Q: What does r2SCAN meta-GGA give for a Sn dopant on an Al site (SnAl) in Cr<sub>2</sub>AlC in R-3m (1 in 7)?
A: The density of states within about 0.4 eV of the Fermi level is 0.663 states/eV per atom, the spin polarisation near the Fermi level is -14.96 %, the net spin moment of the cell is 11.61 μB and the largest spin moment on one atom is 1.356 μB.

Q: What does OFR2 give for a Ta dopant on a Ti site (TaTi) in TiNiGe in P4/nmm (1 in 8)?
A: The density of states within about 0.4 eV of the Fermi level is 0.575 states/eV per atom.

Task: estimate the r2SCAN meta-GGA result for a Pd dopant on a Ni site (PdNi) (next to 3 Al, 1 Cu, 3 Ni and 4 Ti) in Ti<sub>2</sub>Ni<sub>3</sub>CuAl<sub>2</sub> in P3m1 (1 in 12).
Answer: density of states within about 0.4 eV of the Fermi level 0.530 states/eV per atom

Q: What does HISS give for an Al dopant on a Si site (AlSi) (site 5 of 5) in Sn<sub>5</sub>Ge<sub>2</sub>Si<sub>5</sub> in P3m1 (1 in 15)?
A: The density of states within about 0.4 eV of the Fermi level is 0.078 states/eV per atom.

Task: estimate the DFT-LDA result for a neutral Zn monovacancy (VZn) (site 3 of 4) in Mg<sub>3</sub>Zn<sub>8</sub>Sn in P3m1 (36-atom cell).
Answer: density of states within about 0.4 eV of the Fermi level 0.319 states/eV per atom

Task: estimate the HSE06 hybrid DFT result for a Zn dopant on a Ga site (ZnGa) in CaRh<sub>3</sub>Ga<sub>2</sub> in P6/mmm (1 in 12).
Answer: density of states within about 0.4 eV of the Fermi level 0.390 states/eV per atom

Task: estimate the r2SCAN+rVV10 result for a Ti dopant on an Al site (TiAl) in A15 Mo<sub>3</sub>Al (1 in 8).
Answer: density of states within about 0.4 eV of the Fermi level 0.441 states/eV per atom

Task: estimate the DFT (PBEsol) result for a Nb dopant on a Ti site (NbTi) (site 2 of 2) in TiTaRu<sub>2</sub> in Cmmm (1 in 6).
Answer: density of states within about 0.4 eV of the Fermi level 0.832 states/eV per atom

Q: What does AM05 give for ordered Na<sub>0.125</sub>Li<sub>0.875</sub> in Im-3m?
A: The density of states within about 0.4 eV of the Fermi level is 0.464 states/eV per atom, the highest zone-centre vibration of the computed cell is 303.2 cm⁻¹ and the energy of mixing from Na and Li in the Im-3m structure is 23.97 meV/atom.

Task: estimate the DFT (PBEsol) result for a neutral Ag monovacancy (VAg) in Pd<sub>3</sub>AgZn in C2/m (30-atom cell).
Answer: density of states within about 0.4 eV of the Fermi level 0.557 states/eV per atom

Q: What does DFT-LDA give for KAu<sub>3</sub>Sn<sub>3</sub> in Pmmn?
A: The density of states within about 0.4 eV of the Fermi level is 0.337 states/eV per atom.

Q: What does HSE12s give for a neutral Ag monovacancy (VAg) in Hf<sub>2</sub>ZrAgN in P4/mmm (30-atom cell)?
A: The density of states within about 0.4 eV of the Fermi level is 0.624 states/eV per atom.